When Bi6GeO14Si in C2, monoclinic is calculated with SevenNet-l3i5 (machine-learned potential) (remark: doubtful: the cell and its end members may not have kept one structure), the GeBi3O7–SiBi3O7 mixing energy (C2221 endmembers as reference) is -1.534 meV atom⁻¹.